Simulation summary

When a Sn atom (in C4H14N3Sn; bonded to 3 N, and to O of the surface) of the adsorbed product of the step O-Sn(NMe2)3* + NH3 → O-Sn(NH2)(NMe2)2* + HNMe2 (earlier: Sn(NMe2)4 binds at O-H and loses NMe2 as HNMe2) on (101) surface of α-cristobalite SiO₂ with a single-silanol density of 4.9 nm⁻² (surface concentration Γ = 0.61 nm⁻²) is calculated with r2SCAN ΔSCF on r2SCAN+rVV10 geometries (remark: its lab check passed, but had no case like this; its calibration, in a metal, may not carry over; the product may have lower forms), the Sn 3d5/2 BE (vs. E_vac of the adsorbate-free surface, one-point calibration to experiment) is 492.72 eV.

When a Sn atom (bonded to 4 O) of gaseous bis(acetylacetonato)tin (Sn(acac)2) (one molecule in free space) is calculated with RPBE ΔSCF on r2SCAN+rVV10 geometries (remark: its calibration, in a metal, may not carry over), the tin 3d5/2 ionisation energy referred to the vacuum level and calibrated against one measured line is 491.72 eV.

When a Sn atom (in C6H18N3Sn; bonded to 3 N, and to Co and 2 Si of the surface) of reacted Sn(NMe2)4 (split into C6H18N3Sn (on Co and Si) and C2H6N (on Si)) on CoSi₂(111) (bare, Si-Co-Si termination) (surface concentration Γ = 0.91 nm⁻²) is calculated with r2SCAN ΔSCF on r2SCAN+rVV10 geometries (remark: its lab check passed, but had no case like this; its calibration, in a metal, may not carry over; other products may be lower), the Sn 3d5/2 XPS peak position on a Fermi-referenced binding-energy scale calibrated with one measured line is 486.07 eV.

When a surface Sn atom (bonded to 6 O; 2.0 Å below the surface's top heavy atom; one of 12 alike) of hydroxylated rutile SnO2(110), with 4.7 terminal OH and 4.7 bridging OH per nm² is calculated with HSE06 ΔSCF on r2SCAN+rVV10 geometries (remark: its lab check passed, but had no case like this; its calibration, in a metal, may not carry over), the tin 3d5/2 ionisation energy referred to the vacuum level and calibrated against one measured line is 492.36 eV.

We ran HSE06 ΔSCF on r2SCAN+rVV10 geometries on a Sn atom (bonded to 3 N and C) of gaseous tris(dimethylamido)(methyl)tin (SnMe(NMe2)3) (one molecule in free space) (remark: its calibration, in a metal, may not carry over) and found that its tin 3d5/2 ionisation energy referred to the vacuum level and calibrated against one measured line is 491.55 eV.

When a Sn atom (bonded to 4 N, and to 2 Ru of the surface) of intact adsorbed Sn(NMe2)4 on (2×2)-O/Ru(0001) (0.25 ML, hcp hollow) (surface concentration Γ = 0.99 nm⁻²) is calculated with RPBE ΔSCF on r2SCAN+rVV10 geometries (remark: its lab check passed, but had no case like this; its calibration, in a metal, may not carry over; at best metastable, as a reacted form is lower; a bond of the surface opens), the Sn 3d5/2 XPS peak position on a Fermi-referenced binding-energy scale calibrated with one measured line is 485.04 eV.

When a Sn atom (bonded to 3 N and C) of gaseous tris(dimethylamido)(isopropyl)tin (Sn(iPr)(NMe2)3) (isolated molecule) is calculated with HSE06 ΔSCF on r2SCAN+rVV10 geometries (remark: its calibration, in a metal, may not carry over), the tin 3d5/2 ionisation energy referred to the vacuum level and calibrated against one measured line is 491.33 eV.

We ran r2SCAN ΔSCF on r2SCAN+rVV10 geometries on a Sn atom (in Cl3Sn; bonded to 3 Cl, and to Ir of the surface) of reacted SnCl4 (split into Cl3Sn (on Ir) and Cl (on Ir)) on clean (111) surface of iridium (surface concentration Γ = 0.98 nm⁻²) (remark: its lab check passed, but had no case like this; its calibration, in a metal, may not carry over; other products may be lower) and found that its Sn 3d5/2 XPS peak position on a Fermi-referenced binding-energy scale calibrated with one measured line is 485.42 eV.

When a Sn atom (in C2H6NSn; bonded to N, and to Si of the surface) of reacted Sn(NMe2)4 (split into C2H6NSn (on Si and Ti), 2 × C2H6N (on Ti) and C2H6N (on Si)) on bare (001) surface of C54-TiSi₂ (surface concentration Γ = 0.64 nm⁻²) is calculated with PBEsol ΔSCF on r2SCAN+rVV10 geometries (remark: its lab check passed, but had no case like this; the thin slab distorts; the surface is metastable, as it has a lower form; its calibration, in a metal, may not carry over; other products may be lower), the Sn 3d5/2 XPS peak position on a Fermi-referenced binding-energy scale calibrated with one measured line is 485.40 eV.

When a Sn atom (bonded to 4 O) of gaseous tetramethoxotin (Sn(OMe)4) (one molecule in free space) is calculated with PBEsol ΔSCF on r2SCAN+rVV10 geometries (remark: its calibration, in a metal, may not carry over), the tin 3d5/2 ionisation energy referred to the vacuum level and calibrated against one measured line is 492.65 eV.

When a Sn atom (bonded to 4 N, and to Ni of the surface) of intact adsorbed Sn(NMe2)4 on clean (110) surface of NiAl (surface concentration Γ = 1.08 nm⁻²) is calculated with PBEsol ΔSCF on r2SCAN+rVV10 geometries (remark: its lab check passed, but had no case like this; partly dissociated, with a bond stretched by over 18%; its calibration, in a metal, may not carry over), the Sn 3d5/2 XPS peak position on a Fermi-referenced binding-energy scale calibrated with one measured line is 485.71 eV.

When a Sn atom (in C6H18N3Sn; bonded to 3 N, and to Ti of the surface) of reacted Sn(NMe2)4 (split into C6H18N3Sn (on Ti) and C2H6N (on Ti)) on bare TiN(100) (coverage 0.86 per nm²) is calculated with PBEsol ΔSCF on r2SCAN+rVV10 geometries (remark: its lab check passed, but had no case like this; its calibration, in a metal, may not carry over; other products may be lower), the Sn 3d5/2 XPS peak position on a Fermi-referenced binding-energy scale calibrated with one measured line is 486.03 eV.

We ran r2SCAN ΔSCF on r2SCAN+rVV10 geometries on a Sn atom (bonded to 4 N, and to 2 Mo of the surface) of intact adsorbed Sn(NMe2)4 on clean (110) surface of molybdenum (surface concentration Γ = 0.89 nm⁻²) (remark: its lab check passed, but had no case like this; its calibration, in a metal, may not carry over; at best metastable, as a reacted form is lower) and found that its Sn 3d5/2 XPS peak position on a Fermi-referenced binding-energy scale calibrated with one measured line is 485.49 eV.

We ran r2SCAN ΔSCF on r2SCAN+rVV10 geometries on a Sn atom (in C6H18N3Sn; bonded to 3 N, and to 2 O of the surface) of the adsorbed product of the step O-H* + Sn(NMe2)4 → O-Sn(NMe2)3* + HNMe2 on (0001)-oriented wurtzite-phase ZnO, surface-hydroxylated to 5.6 bridging OH groups/nm² (surface concentration Γ = 0.92 nm⁻²) (remark: its lab check passed, but had no case like this; the slab has an unscreened polarization field; the slab's own field lowers the top's lines by roughly 0.2 eV against the substrate's; its calibration, in a metal, may not carry over; the product may have lower forms) and found that its Sn 3d5/2 BE (vs. E_vac of the adsorbate-free surface, one-point calibration to experiment) is 489.21 eV.

When a Sn atom (bonded to 4 O) of gaseous tetrakis(tert-butoxo)tin (Sn(OtBu)4) (one molecule in free space) is calculated with PBEsol ΔSCF on r2SCAN+rVV10 geometries (remark: its calibration, in a metal, may not carry over), the tin 3d5/2 ionisation energy referred to the vacuum level and calibrated against one measured line is 491.99 eV.

We ran HSE06 ΔSCF on r2SCAN+rVV10 geometries on a Sn atom (in C6H18N3Sn; bonded to 3 N, and to Ge of the surface) of reacted Sn(NMe2)4 (split into C6H18N3Sn (on Ge) and C2H6N (on Si)) on H-terminated Si₀.₅Ge₀.₅(100)-(2×1) (one H per dimer atom) (surface concentration Γ = 0.82 nm⁻²) (remark: its lab check passed, but had no case like this; one random arrangement of the alloy; its calibration, in a metal, may not carry over; other products may be lower) and found that its Sn 3d5/2 BE (vs. E_vac of the adsorbate-free surface, one-point calibration to experiment) is 490.39 eV.

When a Sn atom (bonded to 4 Cl, and to O of the surface) of intact adsorbed SnCl4 on amorphous Al₂O₃ bearing 7.2 OH groups per square nanometer (surface concentration Γ = 0.90 nm⁻²) is calculated with PBEsol ΔSCF on r2SCAN+rVV10 geometries (remark: its lab check passed, but had no case like this; one small patch, and a learned potential made the glass; the surface is metastable, as it has a lower form; its calibration, in a metal, may not carry over), the Sn 3d5/2 BE (vs. E_vac of the adsorbate-free surface, one-point calibration to experiment) is 492.27 eV.

When a Sn atom (bonded to 4 F) of gaseous tin tetrafluoride (SnF4) (isolated molecule) is calculated with HSE06 ΔSCF on r2SCAN+rVV10 geometries (remark: its calibration, in a metal, may not carry over), the tin 3d5/2 ionisation energy referred to the vacuum level and calibrated against one measured line is 496.31 eV.

When a Sn atom (bonded to 4 N, and to O of the surface) of intact adsorbed Sn(NMe2)4 on amorphous HfO₂ bearing 6.7 OH groups per square nanometer (surface concentration Γ = 0.84 nm⁻²) is calculated with PBEsol ΔSCF on r2SCAN+rVV10 geometries (remark: its lab check passed, but had no case like this; one small patch, and a learned potential made the glass; its calibration, in a metal, may not carry over; at best metastable, as a reacted form is lower; a bond of the surface opens), the Sn 3d5/2 BE (vs. E_vac of the adsorbate-free surface, one-point calibration to experiment) is 490.84 eV.